{"formula": "Hf6C2N3", "sg": "P-31m", "case": "substrate: Cu(111)", "xc": "r2SCAN meta-GGA", "misfit strain for the best simple lattice match to Cu(111) [%]": 8.4, "epitaxial strain on copper (111) at the optimal symmetry-conserving lattice match [%]": 8.4, "misfit strain for the best simple symmetry-preserving match to Cu(111) [%]": 8.4, "minimal coincident interface area (MCIA) with Cu(111) at 2% tolerance [Å²]": 105}